DFT results

According to r2SCAN+D4, rhombohedral BiI3 [R-3, #148] has a minimum VB1–VB2 splitting over states near the VBM of 0.01 eV, a m_h* along the lightest direction of 2.13 m_0, a maximum eigenvalue of the hole effective-mass tensor of 2.77 m_0, a splitting between the top two valence bands at the VBM of 0.20 eV and an average in-plane electron effective mass of 0.69 m_0. According to r2SCAN+rVV10, RePTe [Pmn21, #31] has a theoretical direct band gap of 0.20 eV. At the vdW-DF-cx level, alpha-NaSbS2 shows a formation energy from the elements of -0.73 eV/atom. At the PBE, for the best-conducting or the mean polarisation level, L21 ScNi2Al (wavelength: 800, thickness: 10) shows a lowest plasmon energy (best-conducting or mean polarization) of 14.65 eV. At the DD-r2SCANH with spin-orbit coupling level, Sr4H4I3Br [P4mm] shows a theoretical bandgap of 5.19 eV. At the r2SCAN+rVV10 level, InGa3AsP3 [Amm2, #38] shows a magnetization M of 0.00 Bohr magnetons per atom. At the r2SCAN level, Zr2PTe2 [P-3m1] shows a spin polarization of the current (negative for minority spin) of 0.0 %, a smallest principal plasma frequency of 1.00 eV, a free-carrier plasma frequency along the direction where it is highest of 4.27 eV, a ρλ of 23.9 10⁻¹⁶ Ω m², a ρλ along the best axis of 16.4 10⁻¹⁶ Ω m² and a resistivity scaling figure of merit ρ_0 × λ (worst axis) of 297.8 10⁻¹⁶ Ω m². According to r2SCAN, PaIrPt2 [P4/mmm, #123] has a density of 19.35 g cm⁻³, an energy above the lowest-energy combination of other phases of 23 meV per atom, an atomization energy per atom of 7.22 eV/atom and a DOS(E_F) of 0.12 per eV per atom. At the r2SCAN level, K3MgIrH6 [R-3m, #166] shows a density of 2.42 g cm⁻³, an atomization energy per atom of 2.60 eV/atom and a DOS(E_F) of 0.164 per eV per atom. According to r2SCAN+rVV10, Te3O5F2 [P21] has a formation energy from the elements of -1.40 eV/atom. According to r2SCAN, PrLuO3 [Pnma, #62] has a formation energy from the elements of -3.71 eV/atom. At the PBEsol, for the best-conducting or the mean polarisation level, Sr2TaTcO6 [Fm-3m, #225] (wavelength: 633, thickness: 10) shows a lowest plasmon energy (best-conducting or mean polarization) of 1.24 eV. At the r2SCAN level, Sr2TiSnO6 [P21/c, #14] shows a theoretical Kane parameter E_p for the transition across the lowest direct bandgap of 0.00 eV. According to r2SCAN+rVV10, Sc2H3Cl2 [R-3m] has a magnetization M of 0.00 Bohr magnetons per atom. According to r2SCAN+rVV10, Hf2Ta3Re [R-3m, #166] has a magnetization M of 0.00 Bohr magnetons per atom. At the derived from HSE06+D3 and from r2SCAN's bands fitted to HSE06's (with spin-orbit coupling) level, Li2Mg2Se3 [R-3m, #166] (temperature: 300, bands: hse06, carriers: holes, doping: 19) shows a theoretical E_g (with SOC) of 3.55 eV.